{"formula": "freestanding (110)-oriented rutile GeO2 (P42/mnm) film 4 cation layers thick", "case": "2×1 supercell of 36 Å², on each face 1 O sites each replaced by 2 F", "xc": "r2SCAN+rVV10", "remark": "not checked against measurements", "average bond length of surface F bonded to 1 cation [Å]": 1.73, "average partial charge (Bader) on surface F attached to 1 cation [e]": -0.71, "mean bond length of surface fluorine with 2 cation neighbours [Å]": 1.93, "average Bader charge of 2-fold coordinated surface F [e]": -0.72, "mean bond length of surface oxygen with 2 cation neighbours [Å]": 1.79, "average Bader charge of 2-fold coordinated surface O [e]": -1.18}